{"compound": "GePtS2Se", "space_group": "C2/m", "system": "conduction electrons", "method": "r²SCAN + SOC", "thermoelectric power at 900 K and a carrier density of 1e+18 cm⁻³ [uV/K]": -548, "thermoelectric power at 900 K and a carrier density of 1e+19 cm⁻³ [uV/K]": -356, "thermoelectric power at 900 K and a carrier density of 1e+20 cm⁻³ [uV/K]": -185, "thermoelectric power at 900 K and a carrier density of 1e+21 cm⁻³ [uV/K]": -106}
{"compound": "stannite CZGeSe", "system": "conduction electrons", "method": "r²SCAN + SOC", "remark": "The undoped crystal's own electrons and holes change the coefficient by 10 μV/K or more up to 10¹⁸ per cm³ at 300 K, up to 10¹⁹ at 600 K and up to 10²⁰ at 900 K, and the second set's often at heavier doping and lower temperature too. Those values hang on the gap, and on giving electrons and holes the same relaxation time. r2SCAN usually makes a gap too narrow. HSE06 gives these bands a gap of 0.73 eV", "thermoelectric power at 900 K and a carrier density of 1e+18 cm⁻³ [uV/K]": -77, "thermoelectric power at 900 K and a carrier density of 1e+19 cm⁻³ [uV/K]": -111, "thermoelectric power at 900 K and a carrier density of 1e+20 cm⁻³ [uV/K]": -153}
{"compound": "rubidium bichromate", "space_group": "C2/c", "system": "hole transport", "method": "r²SCAN + SOC", "remark": "The holes are so heavy that they may hop rather than move in bands, which the calculation assumes", "thermoelectric power at 900 K and a carrier density of 1e+18 cm⁻³ [uV/K]": 871, "thermoelectric power at 900 K and a carrier density of 1e+19 cm⁻³ [uV/K]": 672, "thermoelectric power at 900 K and a carrier density of 1e+20 cm⁻³ [uV/K]": 474, "thermoelectric power at 900 K and a carrier density of 1e+21 cm⁻³ [uV/K]": 274}
{"compound": "AgIn5S4Se4", "space_group": "P-42m", "system": "conduction electrons", "method": "r²SCAN + SOC", "remark": "The undoped crystal's own electrons and holes change the coefficient by 10 μV/K or more up to 10¹⁸ per cm³ at 900 K, and the second set's often at heavier doping and lower temperature too. Those values hang on the gap, and on giving electrons and holes the same relaxation time. r2SCAN usually makes a gap too narrow. HSE06 gives these bands a gap of 1.21 eV", "thermoelectric power at 900 K and a carrier density of 1e+18 cm⁻³ [uV/K]": -289, "thermoelectric power at 900 K and a carrier density of 1e+19 cm⁻³ [uV/K]": -225, "thermoelectric power at 900 K and a carrier density of 1e+20 cm⁻³ [uV/K]": -87}
{"compound": "FGaO4S", "space_group": "C2/c", "system": "hole transport", "method": "r²SCAN + SOC", "thermoelectric power at 900 K and a carrier density of 1e+18 cm⁻³ [uV/K]": 807, "thermoelectric power at 900 K and a carrier density of 1e+19 cm⁻³ [uV/K]": 609, "thermoelectric power at 900 K and a carrier density of 1e+20 cm⁻³ [uV/K]": 411, "thermoelectric power at 900 K and a carrier density of 1e+21 cm⁻³ [uV/K]": 222}
{"compound": "Na2ZnGeO4", "space_group": "Pc", "system": "holes", "method": "HSE06 + SOC", "remark": "The holes are so heavy that they may hop rather than move in bands, which the calculation assumes", "thermoelectric power at 900 K and a carrier density of 1e+18 cm⁻³ [uV/K]": 893, "thermoelectric power at 900 K and a carrier density of 1e+19 cm⁻³ [uV/K]": 695, "thermoelectric power at 900 K and a carrier density of 1e+20 cm⁻³ [uV/K]": 496, "thermoelectric power at 900 K and a carrier density of 1e+21 cm⁻³ [uV/K]": 299}
{"compound": "NaCl-type holmium monophosphide", "system": "conduction electrons", "method": "HSE", "thermoelectric power at 900 K and a carrier density of 1e+18 cm⁻³ [uV/K]": -13, "thermoelectric power at 900 K and a carrier density of 1e+19 cm⁻³ [uV/K]": -14, "thermoelectric power at 900 K and a carrier density of 1e+20 cm⁻³ [uV/K]": -19, "thermoelectric power at 900 K and a carrier density of 1e+21 cm⁻³ [uV/K]": -42}
{"compound": "CdP2", "space_group": "Pna21", "system": "holes", "method": "r²SCAN + SOC", "thermoelectric power at 900 K and a carrier density of 1e+18 cm⁻³ [uV/K]": 750, "thermoelectric power at 900 K and a carrier density of 1e+19 cm⁻³ [uV/K]": 553, "thermoelectric power at 900 K and a carrier density of 1e+20 cm⁻³ [uV/K]": 359, "thermoelectric power at 900 K and a carrier density of 1e+21 cm⁻³ [uV/K]": 185}
{"compound": "gamma-SnF2", "space_group": "P41212", "system": "electrons", "method": "r²SCAN + SOC", "thermoelectric power at 900 K and a carrier density of 1e+18 cm⁻³ [uV/K]": -728, "thermoelectric power at 900 K and a carrier density of 1e+19 cm⁻³ [uV/K]": -530, "thermoelectric power at 900 K and a carrier density of 1e+20 cm⁻³ [uV/K]": -335, "thermoelectric power at 900 K and a carrier density of 1e+21 cm⁻³ [uV/K]": -160}
{"compound": "S8Si2SrY2", "space_group": "Cc", "system": "hole transport", "method": "r²SCAN + SOC", "remark": "The holes are so heavy that they may hop rather than move in bands, which the calculation assumes", "thermoelectric power at 900 K and a carrier density of 1e+18 cm⁻³ [uV/K]": 785, "thermoelectric power at 900 K and a carrier density of 1e+19 cm⁻³ [uV/K]": 587, "thermoelectric power at 900 K and a carrier density of 1e+20 cm⁻³ [uV/K]": 389, "thermoelectric power at 900 K and a carrier density of 1e+21 cm⁻³ [uV/K]": 194}
{"compound": "germanium ditelluride", "space_group": "I-42d", "system": "hole transport", "method": "r²SCAN + SOC", "remark": "The undoped crystal's own electrons and holes change the coefficient by 10 μV/K or more up to 10¹⁹ per cm³ at 600 K and up to 10²⁰ at 900 K, and the second set's often at heavier doping and lower temperature too. Those values, of which some even have their sign reversed, hang on the gap, and on giving electrons and holes the same relaxation time. r2SCAN usually makes a gap too narrow. HSE06 gives these bands a gap of 0.61 eV", "thermoelectric power at 900 K and a carrier density of 1e+18 cm⁻³ [uV/K]": -23, "thermoelectric power at 900 K and a carrier density of 1e+19 cm⁻³ [uV/K]": 69, "thermoelectric power at 900 K and a carrier density of 1e+20 cm⁻³ [uV/K]": 225, "thermoelectric power at 900 K and a carrier density of 1e+21 cm⁻³ [uV/K]": 115}
{"compound": "Ag2BaF8Ti", "space_group": "P2/m", "system": "conduction electrons", "method": "HSE06 + SOC", "remark": "The electrons are so heavy that they may hop rather than move in bands, which the calculation assumes", "thermoelectric power at 900 K and a carrier density of 1e+18 cm⁻³ [uV/K]": -838, "thermoelectric power at 900 K and a carrier density of 1e+19 cm⁻³ [uV/K]": -640, "thermoelectric power at 900 K and a carrier density of 1e+20 cm⁻³ [uV/K]": -441, "thermoelectric power at 900 K and a carrier density of 1e+21 cm⁻³ [uV/K]": -244}
{"compound": "O6SeSr3", "space_group": "P2_1/c", "system": "hole transport", "method": "r²SCAN + SOC", "remark": "The holes are so heavy that they may hop rather than move in bands, which the calculation assumes", "thermoelectric power at 900 K and a carrier density of 1e+18 cm⁻³ [uV/K]": 905, "thermoelectric power at 900 K and a carrier density of 1e+19 cm⁻³ [uV/K]": 706, "thermoelectric power at 900 K and a carrier density of 1e+20 cm⁻³ [uV/K]": 508, "thermoelectric power at 900 K and a carrier density of 1e+21 cm⁻³ [uV/K]": 312}
{"compound": "Se2TbTl", "space_group": "R-3m", "system": "hole transport", "method": "HSE", "thermoelectric power at 900 K and a carrier density of 1e+18 cm⁻³ [uV/K]": 478, "thermoelectric power at 900 K and a carrier density of 1e+19 cm⁻³ [uV/K]": 284, "thermoelectric power at 900 K and a carrier density of 1e+20 cm⁻³ [uV/K]": 119}
{"compound": "As4Ga5In", "space_group": "R3m", "system": "conduction electrons", "method": "HSE06 + SOC", "thermoelectric power at 900 K and a carrier density of 1e+18 cm⁻³ [uV/K]": -1, "thermoelectric power at 900 K and a carrier density of 1e+19 cm⁻³ [uV/K]": -1, "thermoelectric power at 900 K and a carrier density of 1e+20 cm⁻³ [uV/K]": -2, "thermoelectric power at 900 K and a carrier density of 1e+21 cm⁻³ [uV/K]": -5}
{"compound": "lanthanum tungsten nitride", "space_group": "R3c", "system": "conduction electrons", "method": "r²SCAN + SOC", "remark": "The undoped crystal's own electrons and holes change the coefficient by 10 μV/K or more up to 10¹⁸ per cm³ at 900 K, and the second set's often at heavier doping and lower temperature too. Those values hang on the gap, and on giving electrons and holes the same relaxation time. r2SCAN usually makes a gap too narrow. HSE06 gives these bands a gap of 1.91 eV", "thermoelectric power at 900 K and a carrier density of 1e+18 cm⁻³ [uV/K]": -738, "thermoelectric power at 900 K and a carrier density of 1e+19 cm⁻³ [uV/K]": -555, "thermoelectric power at 900 K and a carrier density of 1e+20 cm⁻³ [uV/K]": -358, "thermoelectric power at 900 K and a carrier density of 1e+21 cm⁻³ [uV/K]": -165}
{"compound": "potassium magnesium hydride", "space_group": "Pm-3m", "system": "hole transport", "method": "HSE06 + SOC", "thermoelectric power at 900 K and a carrier density of 1e+18 cm⁻³ [uV/K]": 708, "thermoelectric power at 900 K and a carrier density of 1e+19 cm⁻³ [uV/K]": 510, "thermoelectric power at 900 K and a carrier density of 1e+20 cm⁻³ [uV/K]": 314, "thermoelectric power at 900 K and a carrier density of 1e+21 cm⁻³ [uV/K]": 141}
{"compound": "strontium bismuth tantalum oxide", "space_group": "Aea2", "system": "hole transport", "method": "r²SCAN + SOC", "thermoelectric power at 900 K and a carrier density of 1e+18 cm⁻³ [uV/K]": 830, "thermoelectric power at 900 K and a carrier density of 1e+19 cm⁻³ [uV/K]": 632, "thermoelectric power at 900 K and a carrier density of 1e+20 cm⁻³ [uV/K]": 433, "thermoelectric power at 900 K and a carrier density of 1e+21 cm⁻³ [uV/K]": 233}
{"compound": "Na3B3O4(OH)4", "space_group": "Cc", "system": "holes", "method": "HSE06 + SOC", "remark": "The holes are so heavy that they may hop rather than move in bands, which the calculation assumes", "thermoelectric power at 900 K and a carrier density of 1e+18 cm⁻³ [uV/K]": 847, "thermoelectric power at 900 K and a carrier density of 1e+19 cm⁻³ [uV/K]": 648, "thermoelectric power at 900 K and a carrier density of 1e+20 cm⁻³ [uV/K]": 450, "thermoelectric power at 900 K and a carrier density of 1e+21 cm⁻³ [uV/K]": 249}
{"compound": "BaGe2Rh2", "space_group": "I4/mmm", "system": "conduction electrons", "method": "r²SCAN + SOC", "remark": "The undoped crystal's own electrons and holes change the coefficient by 10 μV/K or more up to 10²⁰ per cm³ at 300 K, up to 10²¹ at 600 K and up to 10²¹ at 900 K, and the second set's often at heavier doping and lower temperature too. Those values hang on the overlap, and on giving electrons and holes the same relaxation time. HSE06 gives these bands no gap", "thermoelectric power at 900 K and a carrier density of 1e+18 cm⁻³ [uV/K]": -5, "thermoelectric power at 900 K and a carrier density of 1e+19 cm⁻³ [uV/K]": -5, "thermoelectric power at 900 K and a carrier density of 1e+20 cm⁻³ [uV/K]": -5, "thermoelectric power at 900 K and a carrier density of 1e+21 cm⁻³ [uV/K]": -11}
{"compound": "LiInP2O7", "space_group": "P21", "system": "electrons", "method": "r²SCAN + SOC", "thermoelectric power at 900 K and a carrier density of 1e+18 cm⁻³ [uV/K]": -560, "thermoelectric power at 900 K and a carrier density of 1e+19 cm⁻³ [uV/K]": -363, "thermoelectric power at 900 K and a carrier density of 1e+20 cm⁻³ [uV/K]": -178}
{"compound": "Ba3PSb2", "space_group": "P-62m", "system": "hole transport", "method": "HSE06 + SOC", "thermoelectric power at 900 K and a carrier density of 1e+18 cm⁻³ [uV/K]": -238, "thermoelectric power at 900 K and a carrier density of 1e+19 cm⁻³ [uV/K]": 290, "thermoelectric power at 900 K and a carrier density of 1e+20 cm⁻³ [uV/K]": 206, "thermoelectric power at 900 K and a carrier density of 1e+21 cm⁻³ [uV/K]": 67}
{"compound": "KInBr3", "space_group": "P-3", "system": "electrons", "method": "HSE06 + SOC", "thermoelectric power at 900 K and a carrier density of 1e+18 cm⁻³ [uV/K]": -612, "thermoelectric power at 900 K and a carrier density of 1e+19 cm⁻³ [uV/K]": -414, "thermoelectric power at 900 K and a carrier density of 1e+20 cm⁻³ [uV/K]": -220, "thermoelectric power at 900 K and a carrier density of 1e+21 cm⁻³ [uV/K]": -38}
{"compound": "cotunnite-type thorium disulphide", "system": "hole transport", "method": "HSE06 + SOC", "thermoelectric power at 900 K and a carrier density of 1e+18 cm⁻³ [uV/K]": 692, "thermoelectric power at 900 K and a carrier density of 1e+19 cm⁻³ [uV/K]": 495, "thermoelectric power at 900 K and a carrier density of 1e+20 cm⁻³ [uV/K]": 306, "thermoelectric power at 900 K and a carrier density of 1e+21 cm⁻³ [uV/K]": 141}